Relaxed structures from a DFT study of interstitial H near the interface of HfO2 on Ge(001)

They can include metastable forms and reference structures, such as a clean host or a free molecule. Learned potentials proposed many of the starting structures, and made any amorphous part.

A periodic cell (Ge88H5Hf37O86, charge -1), relaxed in r2SCAN:
216
Lattice="11.3521 0 0 0 11.3521 0 -0.0988 -0.4446 27.7928" pbc="T T T"
Ge 11.087 8.821 0.354
Ge 0.383 2.416 0.461
Ge 8.121 5.523 0.538
Ge 5.831 7.958 0.543
Ge 2.65 0.009 0.658
Ge 7.612 0.931 0.663
Ge 5.085 3.224 0.718
Ge 3.257 4.983 0.661
H 9.132 0.144 1.469
Ge 9.822 7.053 1.627
Ge 7.139 9.836 1.607
Ge 4.153 6.882 1.949
Ge 4.192 1.34 1.983
Ge 10.052 1.374 2.018
Ge 1.43 4.057 1.971
Ge 1.261 9.859 1.978
Ge 6.916 4.103 2.074
Ge 11.243 5.603 3.134
Ge 8.458 8.418 3.184
Ge 5.648 11.126 3.197
Ge 2.738 8.398 3.281
Ge 8.476 2.729 3.37
Ge 2.768 2.666 3.469
Ge 5.608 5.615 3.473
Ge -0.011 11.252 3.499
Ge 7.029 1.22 4.679
Ge 9.892 4.227 4.718
Ge 1.321 6.949 4.661
Ge 4.199 9.823 4.705
Ge 9.833 9.786 4.733
Ge 4.198 4.13 4.811
Ge 7.078 7.073 4.755
Ge 1.382 1.313 4.911
Ge 5.662 2.688 6.135
Ge 2.749 5.571 6.134
Ge 11.289 8.374 6.113
Ge 8.446 11.227 6.145
Ge 11.288 2.796 6.197
Ge 8.48 5.63 6.164
Ge 5.628 8.447 6.166
Ge 2.834 11.218 6.219
Ge 7.063 4.151 7.538
Ge 4.181 6.991 7.537
Ge 4.267 1.31 7.612
Ge 9.856 1.322 7.557
Ge 1.382 4.194 7.616
Ge 9.908 7.01 7.613
Ge 1.361 9.781 7.551
Ge 7.059 9.847 7.605
Ge 11.301 -0.12 8.938
Ge 5.612 5.567 8.937
Ge 5.68 -0.095 9.041
Ge 2.833 2.76 8.992
Ge 8.484 2.772 8.985
Ge -0.03 5.6 9.038
Ge 2.767 8.379 8.981
Ge 8.511 8.461 9.024
Ge 1.376 1.303 10.318
Ge 7.05 6.996 10.325
Ge 7.111 1.356 10.43
Ge 9.932 4.147 10.43
Ge 4.225 4.197 10.445
Ge 4.206 9.796 10.353
Ge 1.355 7.03 10.485
Ge 9.947 9.875 10.49
Ge 2.78 -0.117 11.706
Ge 8.498 5.646 11.749
Ge 5.62 8.373 11.747
Ge 0.02 2.674 11.809
Ge 5.67 2.751 11.824
Ge 8.598 0.03 11.892
Ge 2.735 5.57 11.877
Ge 0.002 8.472 11.988
Ge 7.045 9.919 13.046
Ge 4.131 1.326 13.102
Ge 7.245 4.091 13.161
Ge 4.186 6.983 13.234
Ge 1.318 4.131 13.287
Ge 9.884 6.99 13.328
Ge 1.483 9.963 13.36
Ge 10.067 1.356 13.456
Ge 5.868 5.654 14.332
Ge 5.524 -0.139 14.407
Ge 10.814 5.094 14.524
Ge 8.186 8.366 14.501
Ge 2.686 2.572 14.616
Ge 9.109 3.306 14.603
Ge 3.216 8.772 14.607
O 6.77 7.225 14.716
Ge 0.357 0.164 14.973
O 4.448 10.009 15.238
H 6.311 0.601 15.499
O 1.598 1.409 15.589
O 3.9 3.109 15.705
H 11.266 5.346 15.95
O 5.867 5.267 16.064
O 3.08 5.643 16.188
O 2.697 8.444 16.219
O 8.036 8.816 16.212
O 8.729 3.051 16.308
O 11.011 10.815 16.408
O 8.511 5.951 16.69
Hf 6.671 7.145 16.884
O 0.19 7.824 16.926
Hf 4.132 4.387 17.326
O 4.994 7.988 17.322
O 4.356 0.681 17.418
Hf 1.988 6.828 17.37
O 2.217 10.621 17.427
O 8.228 0.552 17.509
O 5.888 3.04 17.452
Hf 7.592 4.218 17.537
Hf 4.177 9.799 17.53
O 6.186 10.362 17.752
Hf 2.455 1.207 17.897
O 2.366 3.249 17.851
O 0.374 5.615 17.922
Hf 0.494 9.594 17.948
Hf 6.277 1.134 17.992
Hf 9.96 6.802 18.112
Hf 8.241 9.908 18.083
O 6.029 5.603 18.412
O 9.942 8.835 18.43
O 7.711 7.753 18.544
O 0.481 1.242 18.645
Hf 9.747 1.568 18.616
O 3.002 5.584 18.737
O 2.019 8.27 18.844
O 10.502 3.528 18.913
O 8.025 2.716 19.009
O 8.528 5.269 19.029
Hf 1.043 4.127 19.124
O 9.742 -0.296 19.341
O 4.072 9.875 19.585
O 5.774 0.87 19.89
O 2.86 1.056 19.877
O 4.298 3.645 19.861
O 0.881 10.245 19.885
Hf 6.936 6.489 19.961
O 7.556 10.069 20.005
O 10.373 6.704 20.05
Hf 9.153 3.956 20.505
O 5.978 8.134 20.597
Hf 0.853 0.818 20.736
Hf 3.491 5.379 20.728
Hf 2.432 9.089 20.735
O 10.03 1.844 20.759
O 1.231 2.837 20.771
O 1.402 5.351 20.78
Hf 5.695 10.222 20.781
Hf 4.451 2.025 20.938
Hf 9.196 10.285 21.15
O 3.36 7.304 21.291
O 7.957 5.449 21.367
O 5.437 5.748 21.45
O 10.55 4.533 21.816
Hf 10.879 6.735 21.942
O 9.343 8.467 21.972
O 8.124 3.068 22.141
O 0.824 8.377 22.097
O 4.084 9.511 22.113
O 1.922 10.872 22.08
O 10.77 -0.17 22.198
O 8.15 0.166 22.297
O 5.361 0.305 22.329
Hf 5.106 7.693 22.414
O 3.213 1.751 22.516
O 5.381 3.134 22.51
Hf 1.074 3.986 22.484
O 3.114 4.384 22.468
Hf 6.771 4.541 22.734
Hf 9.56 1.77 22.812
O 6.694 9.253 22.781
O 0.253 2.134 23.233
Hf 3.558 -0.115 23.379
O 0.83 5.841 23.42
O 6.724 6.674 23.428
Hf 0.525 9.892 23.437
O 9.544 6.45 23.506
Hf 8.302 8.153 23.79
Hf 6.737 -0.18 23.909
Hf 3.865 3.186 23.969
O 4.57 7.496 24.358
O 10.225 9.121 24.428
O 2.314 9.883 24.394
O 8.842 0.863 24.54
O 9.507 3.301 24.458
O 1.842 3.697 24.546
O 7.309 4.469 24.715
O 4.927 10.426 24.697
O 6.382 1.667 24.812
O 4.791 4.735 24.849
O 3.001 1.386 24.932
O 0.066 0.007 25.004
O 7.848 9.815 25.042
Hf 1.037 1.802 25.129
Hf 9.315 5.313 25.133
Hf 1.466 5.712 25.376
Hf 5.987 6.279 25.357
Hf 8.014 2.483 25.575
O 8.056 6.921 25.552
Hf 3.627 8.865 25.609
O 2.181 7.493 25.729
Hf 9.614 10.607 25.715
O 11.008 5.661 26.076
O 11.252 2.516 26.639
O 5.166 7.782 26.688
O 8.54 4.098 26.945
O 2.546 4.859 26.876
O 8.424 0.805 26.951
H 0.497 7.823 27.023
H 5.466 2.417 27.086
O 3.361 9.91 27.3
O 10.015 9.696 27.455
O 1.483 0.767 27.606
O 6.594 6.003 27.637

A periodic cell (Ge88H5Hf37O86, charge +1), relaxed in HSE06:
216
Lattice="11.3521 0 0 0 11.3521 0 -0.0988 -0.4446 27.7928" pbc="T T T"
Ge 11.102 8.835 0.398
Ge 0.447 2.475 0.486
Ge 8.204 5.512 0.506
Ge 5.876 7.867 0.456
Ge 2.714 0.023 0.606
Ge 8.828 0.052 0.624
Ge 5.144 3.284 0.683
Ge 3.329 5.044 0.67
Ge 7.333 9.602 1.502
Ge 9.863 7.043 1.646
Ge 4.166 1.45 1.943
Ge 1.492 4.127 1.971
Ge 4.235 6.91 1.988
Ge 1.316 9.911 1.961
Ge 10.136 1.45 2.065
Ge 6.973 4.129 2.055
H 6.133 10.441 2.245
Ge 11.309 5.639 3.159
Ge 2.778 8.433 3.271
Ge 8.546 8.39 3.278
Ge 8.536 2.79 3.359
Ge 5.47 0.133 3.497
Ge 2.774 2.728 3.496
Ge 5.671 5.61 3.488
Ge 0.031 11.281 3.503
Ge 9.937 4.265 4.731
Ge 1.375 6.989 4.682
Ge 7.166 1.337 4.781
Ge 4.238 4.158 4.833
Ge 7.099 7.068 4.794
Ge 4.181 9.825 4.771
Ge 9.9 9.825 4.77
Ge 1.413 1.335 4.928
Ge -0.017 8.395 6.146
Ge 5.686 2.738 6.194
Ge 11.314 2.816 6.21
Ge 2.79 5.601 6.155
Ge 8.519 5.648 6.193
Ge 5.661 8.463 6.196
Ge 8.505 11.237 6.201
Ge 2.838 -0.096 6.275
Ge 4.295 1.332 7.645
Ge 9.897 1.353 7.601
Ge 1.413 4.211 7.619
Ge 7.1 4.187 7.585
Ge 4.203 7.021 7.574
Ge 9.941 7.029 7.634
Ge 1.379 9.798 7.601
Ge 7.081 9.866 7.628
Ge -0.031 -0.102 8.984
Ge 2.847 2.777 9.011
Ge 8.506 2.788 9.024
Ge 0 5.607 9.042
Ge 5.63 5.59 8.969
Ge 2.788 8.401 9.028
Ge 8.528 8.473 9.036
Ge 5.692 -0.088 9.061
Ge 7.066 7.017 10.346
Ge 1.404 1.319 10.351
Ge 7.112 1.359 10.442
Ge 9.968 4.168 10.447
Ge 4.223 9.825 10.399
Ge 4.233 4.211 10.463
Ge 1.362 7.029 10.501
Ge 9.943 9.881 10.509
Ge 8.534 5.673 11.748
Ge 2.798 -0.088 11.762
Ge 0.031 2.679 11.829
Ge 5.673 2.758 11.831
Ge 5.625 8.377 11.774
Ge 8.574 0.026 11.9
Ge 2.737 5.569 11.898
Ge -0.004 8.462 11.986
Ge 7.282 4.092 13.114
Ge 7.046 9.905 13.076
Ge 4.154 1.365 13.173
Ge 4.194 6.971 13.25
Ge 1.318 4.138 13.319
Ge 1.477 9.922 13.344
Ge 10.044 1.342 13.426
Ge 9.89 6.998 13.359
Ge 5.907 5.634 14.297
Ge 5.496 -0.184 14.436
Ge 10.798 5.086 14.546
Ge 8.184 8.355 14.544
Ge 9.1 3.288 14.59
Ge 3.177 8.725 14.634
Ge 2.61 2.537 14.683
O 6.769 7.212 14.686
Ge 0.265 0.075 14.906
O 4.36 10.004 15.212
O 1.471 1.334 15.509
H 6.319 0.469 15.559
O 5.855 5.185 15.999
H 11.245 5.332 15.976
O 3.518 2.841 16.116
O 2.573 8.446 16.226
O 7.989 8.802 16.243
O 8.655 3.01 16.276
O 10.883 10.768 16.32
O 2.985 5.624 16.358
O 8.45 5.927 16.664
Hf 6.564 7.103 16.846
O -0.006 7.891 17.009
O 4.956 8.08 17.147
O 4.305 0.531 17.325
Hf 1.804 6.888 17.422
O 8.062 0.486 17.491
O 5.754 3.018 17.501
Hf 7.461 4.171 17.457
Hf 3.95 4.385 17.547
Hf 4.002 9.806 17.547
O 2.061 10.639 17.525
Hf 2.398 1.296 17.711
O 0.23 5.627 17.911
Hf 6.186 1.094 17.955
Hf 0.229 9.691 18.035
O 2.173 3.318 18.097
Hf 9.804 6.703 18.176
Hf 8.151 9.808 18.152
O 6.084 10.277 18.202
O 5.811 5.621 18.344
Hf 9.707 1.536 18.515
O 7.573 7.701 18.515
O 0.472 1.2 18.567
O 9.832 8.607 18.806
O 9.838 10.882 18.846
O 2.767 5.661 18.888
O 1.834 8.314 18.888
O 8.011 2.704 18.962
O 10.428 3.461 18.96
O 8.29 5.246 18.957
Hf 0.875 4.255 19.281
O 3.932 9.864 19.558
O 2.859 1.113 19.74
O 5.725 0.966 19.85
O 4.219 3.759 19.848
Hf 6.754 6.429 19.919
O 0.581 10.211 20.049
O 7.731 10.178 20.126
O 10.205 6.126 20.169
Hf 9.037 4.021 20.453
O 5.955 8.157 20.514
Hf 5.723 10.233 20.549
Hf 0.978 0.849 20.647
O 10.051 1.36 20.597
Hf 2.403 9.092 20.735
O 1.24 2.87 20.815
Hf 3.381 5.432 20.837
Hf 4.404 2.085 20.871
O 1.222 5.439 21.005
Hf 9.556 10.404 20.959
O 7.812 5.417 21.321
O 3.332 7.353 21.328
O 5.345 5.78 21.46
O 10.438 3.904 21.894
Hf 10.965 6.756 21.915
O 9.538 8.583 21.899
O 4.172 9.545 22.02
O 2.013 10.833 21.98
O 8.054 3.013 22.054
O 0.891 8.322 22.12
O 5.432 0.305 22.211
O 10.908 -0.127 22.347
O 8.37 0.139 22.36
Hf 5.155 7.757 22.389
O 3.22 1.735 22.466
O 5.332 3.133 22.462
O 3.027 4.381 22.513
Hf 0.998 3.903 22.606
Hf 9.671 1.845 22.716
O 6.751 9.206 22.736
Hf 6.752 4.485 22.757
Hf 3.652 -0.138 23.275
O 9.53 6.451 23.339
O 0.358 2.059 23.366
O 6.766 6.685 23.361
Hf 0.609 9.881 23.429
O 0.621 5.729 23.52
Hf 8.384 8.213 23.635
Hf 6.803 -0.194 23.721
Hf 3.853 3.194 23.938
O 4.606 7.493 24.325
O 2.441 9.864 24.297
O 9.584 3.42 24.418
O 10.337 9.073 24.421
O 9.3 1.002 24.604
O 4.997 10.423 24.615
O 6.723 1.618 24.735
O 1.873 3.706 24.651
O 7.412 4.524 24.722
O 4.924 4.713 24.707
O 3.103 1.406 24.903
O 7.984 9.896 24.885
Hf 9.392 5.392 25.035
O 0.305 -0.132 25.113
Hf 1.136 1.736 25.198
Hf 6.091 6.291 25.256
Hf 1.45 5.737 25.428
O 8.122 6.993 25.456
Hf 3.686 8.874 25.544
Hf 8.255 2.473 25.588
Hf 9.729 10.649 25.554
O 2.186 7.528 25.686
O 11.005 5.755 26.157
O 5.229 7.768 26.642
O 11.242 2.468 26.665
O 2.611 4.966 26.913
H 0.354 8.03 26.892
O 8.527 0.592 26.976
O 8.655 4.093 26.958
H 5.487 2.397 27.069
O 3.425 9.931 27.264
O 1.583 0.851 27.632
O 6.689 5.982 27.591
O 9.916 9.791 27.571

A periodic cell (Ge88H5Hf37O86, net moment 1 μB), relaxed in HSE06:
216
Lattice="11.3521 0 0 0 11.3521 0 -0.0988 -0.4446 27.7928" pbc="T T T"
Ge 5.935 7.844 0.437
Ge 11.123 8.816 0.425
Ge 0.424 2.476 0.488
Ge 8.185 5.494 0.492
Ge 2.711 0.049 0.611
Ge 8.854 11.329 0.607
Ge 5.114 3.282 0.71
Ge 3.316 5.053 0.692
Ge 7.368 9.539 1.452
Ge 9.83 7.049 1.643
Ge 4.139 1.463 1.989
Ge 1.467 4.134 1.979
Ge 4.25 6.936 1.97
Ge 1.325 9.92 1.973
Ge 10.104 1.433 2.057
Ge 6.96 4.125 2.062
H 6.254 10.476 2.317
Ge 11.289 5.644 3.145
Ge 8.536 8.389 3.26
Ge 2.799 8.453 3.284
Ge 8.511 2.776 3.372
Ge 5.476 0.133 3.475
Ge 2.74 2.74 3.498
Ge 5.658 5.622 3.485
Ge 0.019 11.29 3.504
Ge 9.919 4.271 4.723
Ge 1.362 7.004 4.666
Ge 7.095 1.367 4.802
Ge 4.217 4.171 4.83
Ge 7.084 7.088 4.791
Ge 9.873 9.837 4.761
Ge 4.171 9.886 4.782
Ge 1.39 1.346 4.938
Ge 2.772 5.621 6.149
Ge 11.32 8.413 6.137
Ge 8.472 -0.088 6.185
Ge 5.675 2.779 6.214
Ge 11.289 2.827 6.213
Ge 8.498 5.657 6.189
Ge 5.637 8.49 6.186
Ge 2.808 -0.092 6.288
Ge 4.275 1.35 7.638
Ge 9.868 1.366 7.598
Ge 1.397 4.225 7.613
Ge 7.073 4.221 7.604
Ge 4.185 7.043 7.567
Ge 9.926 7.042 7.623
Ge 1.347 9.819 7.612
Ge 7.068 9.879 7.622
Ge 11.289 -0.086 8.99
Ge 2.831 2.792 9.007
Ge 8.483 2.807 9.024
Ge -0.016 5.621 9.036
Ge 5.609 5.625 8.979
Ge 2.767 8.417 9.025
Ge 8.516 8.488 9.03
Ge 5.676 -0.072 9.053
Ge 1.385 1.334 10.346
Ge 7.051 7.041 10.35
Ge 7.094 1.371 10.44
Ge 9.954 4.182 10.445
Ge 4.207 9.84 10.394
Ge 4.215 4.228 10.46
Ge 1.347 7.041 10.499
Ge 9.924 9.895 10.514
Ge 8.518 5.687 11.744
Ge 2.781 -0.074 11.757
Ge 0.019 2.693 11.83
Ge 5.655 2.772 11.827
Ge 5.614 8.4 11.775
Ge 8.556 0.04 11.902
Ge 2.723 5.582 11.899
Ge -0.018 8.475 11.985
Ge 7.266 4.104 13.108
Ge 7.032 9.923 13.084
Ge 4.137 1.377 13.169
Ge 4.186 6.984 13.244
Ge 1.306 4.15 13.323
Ge 1.465 9.935 13.344
Ge 10.033 1.352 13.425
Ge 9.877 7.01 13.353
Ge 5.894 5.644 14.298
Ge 5.482 -0.166 14.438
Ge 10.781 5.098 14.541
Ge 8.174 8.366 14.541
Ge 9.085 3.299 14.58
Ge 3.171 8.738 14.626
Ge 2.599 2.544 14.685
O 6.763 7.217 14.693
Ge 0.253 0.084 14.911
O 4.358 10.01 15.218
O 1.462 1.342 15.517
H 6.3 0.496 15.561
O 5.851 5.188 16.002
H 11.228 5.346 15.969
O 3.521 2.835 16.115
O 2.582 8.44 16.221
O 7.988 8.802 16.246
O 8.639 3.015 16.264
O 10.882 10.771 16.33
O 2.991 5.614 16.351
O 8.453 5.925 16.667
Hf 6.571 7.102 16.849
O 0.011 7.884 17.003
O 4.958 8.07 17.16
O 4.313 0.53 17.333
Hf 1.816 6.882 17.416
O 8.078 0.481 17.5
O 5.758 3.011 17.501
Hf 7.463 4.167 17.461
Hf 3.959 4.379 17.543
Hf 4.009 9.8 17.543
O 2.069 10.637 17.513
Hf 2.406 1.292 17.713
O 0.242 5.621 17.91
Hf 6.198 1.088 17.957
Hf 0.241 9.685 18.032
O 2.182 3.313 18.098
Hf 9.815 6.692 18.172
Hf 8.163 9.803 18.156
O 6.094 10.275 18.191
O 5.823 5.613 18.348
Hf 9.718 1.527 18.531
O 7.58 7.698 18.519
O 0.479 1.196 18.571
O 9.842 8.599 18.786
O 2.783 5.656 18.883
O 1.857 8.308 18.877
O 9.847 10.873 18.872
O 8.017 2.701 18.96
O 10.435 3.458 18.959
O 8.301 5.242 18.958
Hf 0.883 4.249 19.281
O 3.943 9.866 19.555
O 2.868 1.109 19.741
O 4.231 3.75 19.849
O 5.734 0.959 19.852
Hf 6.765 6.425 19.923
O 0.619 10.207 20.034
O 7.732 10.172 20.129
O 10.219 6.123 20.166
Hf 9.047 4.019 20.456
O 5.962 8.151 20.514
O 10.056 1.368 20.607
Hf 5.727 10.227 20.556
Hf 0.987 0.839 20.653
Hf 2.417 9.086 20.728
O 1.241 2.862 20.814
Hf 3.392 5.424 20.833
Hf 4.414 2.078 20.876
O 1.236 5.431 20.997
Hf 9.547 10.404 20.981
O 7.825 5.417 21.323
O 3.344 7.346 21.324
O 5.354 5.77 21.459
O 10.448 3.917 21.899
Hf 10.977 6.741 21.919
O 9.54 8.574 21.895
O 8.063 3.012 22.046
O 4.186 9.54 22.015
O 2.029 10.823 21.979
O 0.899 8.311 22.101
O 5.444 0.299 22.217
O 10.929 -0.137 22.335
O 8.38 0.14 22.369
Hf 5.162 7.749 22.394
O 3.225 1.724 22.463
O 5.344 3.118 22.472
O 3.038 4.364 22.503
Hf 1.01 3.896 22.607
Hf 9.676 1.851 22.729
O 6.761 9.2 22.737
Hf 6.761 4.481 22.76
Hf 3.665 -0.146 23.282
O 9.546 6.435 23.347
O 0.364 2.058 23.371
O 6.773 6.686 23.355
Hf 0.632 9.866 23.419
O 0.654 5.727 23.509
Hf 8.392 8.193 23.639
Hf 6.811 -0.215 23.736
Hf 3.857 3.186 23.94
O 4.605 7.485 24.319
O 2.466 9.833 24.28
O 9.567 3.4 24.413
O 10.366 9.051 24.407
O 9.358 0.979 24.605
O 1.881 3.694 24.649
O 5.013 10.421 24.62
O 7.404 4.539 24.713
O 4.914 4.709 24.702
O 6.775 1.59 24.756
O 3.112 1.394 24.9
O 8.013 9.882 24.88
Hf 9.377 5.373 25.046
O 0.344 -0.152 25.095
Hf 1.141 1.723 25.21
Hf 6.09 6.279 25.259
Hf 1.458 5.724 25.434
O 8.128 6.991 25.454
Hf 8.31 2.407 25.63
Hf 3.692 8.859 25.564
Hf 9.772 10.619 25.55
O 2.2 7.513 25.699
O 11.008 5.73 26.141
O 5.241 7.764 26.636
O 11.21 2.444 26.653
O 2.597 4.946 26.921
H 0.399 7.972 26.945
O 8.563 0.555 26.966
O 8.667 4.072 26.952
H 5.457 2.402 27.094
O 3.395 9.955 27.244
O 6.654 5.908 27.532
O 10.015 9.802 27.541
O 1.57 0.866 27.616

A periodic cell (Ge88H5Hf37O86, net moment 1 μB), relaxed in HSE06:
216
Lattice="11.3521 0 0 0 11.3521 0 -0.0988 -0.4446 27.7928" pbc="T T T"
Ge 0.568 2.622 0.49
Ge 8.158 5.504 0.471
Ge 11.016 8.915 0.46
Ge 2.745 0.082 0.575
Ge 8.891 0.299 0.632
Ge 5.161 3.321 0.729
Ge 3.523 5.276 0.698
H 7.562 10.921 0.994
Ge 9.748 7.096 1.657
Ge 6.385 9.192 1.841
Ge 1.339 9.95 1.946
Ge 4.224 1.425 1.964
Ge 1.62 4.299 1.958
Ge 4.541 7.243 1.963
Ge 10.244 1.59 2.086
Ge 6.98 4.161 2.094
Ge 11.276 5.68 3.136
Ge 8.325 8.378 3.241
Ge 5.609 11.203 3.238
Ge 2.792 8.435 3.269
Ge 8.535 2.797 3.389
Ge 2.789 2.74 3.456
Ge 5.657 5.662 3.501
Ge 0.012 11.293 3.49
Ge 7.076 1.258 4.675
Ge 9.932 4.286 4.738
Ge 1.347 7.021 4.658
Ge 9.791 9.82 4.684
Ge 4.164 9.889 4.749
Ge 4.227 4.174 4.812
Ge 1.403 1.358 4.904
Ge 7.097 7.031 4.877
Ge 5.677 2.713 6.13
Ge 2.762 5.614 6.129
Ge 11.269 8.419 6.088
Ge 8.459 -0.097 6.155
Ge 11.304 2.823 6.2
Ge 8.515 5.622 6.243
Ge 5.615 8.478 6.179
Ge 2.817 -0.082 6.261
Ge 4.278 1.344 7.622
Ge 9.865 1.351 7.57
Ge 7.068 4.145 7.573
Ge 1.4 4.221 7.61
Ge 4.176 7.027 7.558
Ge 9.929 7.048 7.632
Ge 1.33 9.815 7.56
Ge 7.057 9.87 7.605
Ge 5.604 5.58 8.946
Ge 5.672 -0.082 9.042
Ge 11.286 -0.1 8.966
Ge 2.837 2.784 8.998
Ge 8.481 2.772 9.017
Ge -0.015 5.617 9.034
Ge 2.745 8.408 8.996
Ge 8.499 8.481 9.028
Ge 1.379 1.322 10.33
Ge 7.041 7.006 10.329
Ge 7.09 1.35 10.443
Ge 9.943 4.17 10.431
Ge 4.194 9.826 10.371
Ge 4.218 4.21 10.46
Ge 1.344 7.034 10.494
Ge 9.918 9.886 10.502
Ge 2.774 -0.087 11.742
Ge 8.505 5.663 11.746
Ge 0.009 2.682 11.816
Ge 5.661 2.758 11.835
Ge 5.597 8.371 11.752
Ge 8.55 0.021 11.903
Ge 2.722 5.571 11.889
Ge -0.028 8.463 11.975
Ge 7.264 4.088 13.14
Ge 7.021 9.892 13.07
Ge 4.135 1.355 13.164
Ge 4.176 6.968 13.244
Ge 1.302 4.136 13.311
Ge 9.867 6.995 13.347
Ge 1.46 9.921 13.329
Ge 10.024 1.347 13.423
Ge 5.879 5.633 14.314
Ge 5.468 -0.203 14.428
Ge 10.788 5.092 14.542
Ge 8.163 8.348 14.544
Ge 9.095 3.288 14.616
Ge 3.151 8.718 14.627
Ge 2.599 2.533 14.675
O 6.751 7.203 14.716
Ge 0.248 0.072 14.887
O 4.348 9.978 15.225
O 1.459 1.328 15.509
H 6.293 0.456 15.553
O 5.823 5.189 16.025
H 11.234 5.358 15.967
O 3.494 2.826 16.129
O 2.551 8.433 16.226
O 8.683 3.008 16.319
O 7.984 8.791 16.254
O 10.88 10.754 16.306
O 2.962 5.612 16.371
O 8.434 5.916 16.7
Hf 6.556 7.096 16.865
O -0.033 7.889 17.039
O 4.931 8.048 17.189
O 4.285 0.504 17.305
Hf 1.791 6.88 17.434
O 8.043 0.491 17.49
O 5.758 3.005 17.503
Hf 7.467 4.167 17.489
Hf 3.974 9.779 17.549
O 2.045 10.635 17.529
Hf 3.947 4.382 17.552
Hf 2.384 1.301 17.676
Hf 6.157 1.068 17.919
O 0.219 5.636 17.958
Hf 0.218 9.698 18.025
O 2.17 3.316 18.112
Hf 8.145 9.808 18.148
Hf 9.795 6.714 18.22
O 6.079 10.254 18.2
O 5.822 5.607 18.375
Hf 9.7 1.552 18.505
O 7.582 7.695 18.533
O 0.47 1.205 18.556
O 9.839 10.891 18.804
O 2.766 5.661 18.9
O 1.846 8.322 18.884
O 9.831 8.619 18.868
O 8.026 2.72 18.996
O 10.436 3.465 18.986
O 8.298 5.25 18.992
Hf 0.884 4.253 19.307
O 3.929 9.865 19.564
O 2.859 1.111 19.713
O 5.728 0.953 19.823
O 4.222 3.761 19.833
Hf 6.763 6.421 19.946
O 0.547 10.204 20.055
O 7.75 10.179 20.123
O 10.199 6.134 20.222
Hf 9.05 4.026 20.479
O 5.96 8.146 20.525
Hf 5.736 10.22 20.541
Hf 0.999 0.845 20.627
O 10.064 1.338 20.585
Hf 2.406 9.075 20.735
Hf 4.413 2.074 20.838
O 1.23 2.858 20.836
Hf 3.392 5.425 20.846
Hf 9.603 10.38 20.922
O 1.231 5.438 21.031
O 3.341 7.349 21.316
O 7.817 5.412 21.365
O 5.355 5.775 21.497
O 10.452 3.904 21.916
O 9.535 8.569 21.91
Hf 10.959 6.748 21.976
O 4.189 9.531 22.011
O 2.023 10.809 21.972
O 8.083 2.998 22.086
O 0.884 8.314 22.138
O 5.454 0.293 22.19
O 10.933 -0.126 22.34
O 8.404 0.113 22.35
O 3.234 1.693 22.427
O 5.355 3.096 22.415
Hf 5.157 7.755 22.413
O 3.036 4.33 22.487
Hf 1.01 3.902 22.64
Hf 9.72 1.816 22.696
O 6.766 9.216 22.734
Hf 6.761 4.448 22.779
Hf 3.673 -0.171 23.266
O 0.38 2.062 23.403
O 6.789 6.73 23.422
Hf 0.644 9.89 23.447
O 9.53 6.495 23.458
O 0.64 5.724 23.561
Hf 8.398 8.274 23.631
Hf 6.832 -0.162 23.697
Hf 3.859 3.119 23.897
O 4.462 7.341 24.266
O 2.49 9.816 24.291
O 10.339 9.116 24.419
O 9.651 3.46 24.457
O 9.332 1.017 24.566
O 4.958 4.622 24.617
O 5.038 10.405 24.583
O 6.753 1.644 24.705
O 1.935 3.693 24.663
O 7.452 4.584 24.725
O 3.14 1.363 24.872
O 7.993 9.935 24.911
O 0.337 -0.128 25.124
Hf 9.462 5.344 25.11
Hf 1.181 1.736 25.244
Hf 5.993 6.216 25.21
Hf 1.533 5.758 25.477
Hf 8.294 2.466 25.598
O 8.11 7.151 25.616
Hf 3.782 8.865 25.572
Hf 9.757 10.691 25.57
O 2.254 7.538 25.786
O 11.078 5.755 26.195
O 5.609 7.966 26.376
O -0.041 2.551 26.658
O 8.621 0.776 26.928
O 8.721 4.098 26.938
O 2.76 4.992 26.903
H 0.165 8.082 26.91
H 5.537 2.492 27.103
Ge 7.226 7.836 27.191
O 3.418 9.986 27.197
O 6.743 5.993 27.432
O 1.627 0.928 27.579
O 9.848 9.91 27.6
